Within PBEsol+DMFT, Pd substituting for Cu in BeCu2SiTe4 (space group I-42m) (1 in 8) is found to have a maximum long-time d-shell magnetic moment in the paramagnetic phase of 0.022 Bohr magnetons and a largest unscreened (instantaneous) d-shell local moment of 0.466 Bohr magnetons.
Within r2SCAN+D3(BJ), a Mg-for-In substitution (MgIn) (site 4 of 5) in In5GaP2Sb4 (space group No. 25) (1 out of 10) (remark: doubtful) is found to have a total spin magnetic moment of the cell of 0.259 Bohr magnetons and a maximum spin magnetic moment on a single atom of 0.056 Bohr magnetons.